a-SiO$_2$ with a surface OH coverage of 4.1 per nm², reaction O-[C10H23Si]* + Ru(EtCp)2 → O-Ru(EtCp)* + [C10H23Si]EtCp (Ru(EtCp)2 = bis(ethylcyclopentadienyl)ruthenium) at a full inhibitor layer of (dimethylamino)dimethyl(octyl)silane (bound by SiMe2(nOct)(NMe2) + H* → SiC10H23* + C2H7N; 2.8 per nm²), 1.45 nm² cell by ωB97M-V//r²SCAN+rVV10 (remark: not checked against measurements; a structure isn't fully relaxed; from a constrained structure, not a true saddle; one patch of a glass that a learned potential made; the slab has a lower form) -> TS energy relative to separated reactants 4.31 eV, activation energy from the adsorbed state 5.57 eV
TiN(111), with a full layer of O in the places of the next N, and H on one O in three, carrying the product of O-H* + CoCp2 → O-Co(C5H5)* + CpH, reaction Co(C5H5)* + H2 → CoH* + CpH, 0.93 nm² cell, gas at 10 Pa by transition-state theory on rev-vdW-DF2//r²SCAN+rVV10 (remark: not checked against measurements; the precursor's own reaction is doubtful; the reference surface isn't in its lowest form) -> log10 of the net rate per site in s⁻¹ at 150 °C, for this reaction in the absence of competing ones -14.1, log10 of the net rate per site in s⁻¹ at 250 °C, for this reaction in the absence of competing ones -12.6, log10 of the net rate per site in s⁻¹ at 350 °C, for this reaction in the absence of competing ones -9.5, log10 of the net rate per site in s⁻¹ at 450 °C, for this reaction in the absence of competing ones -7.3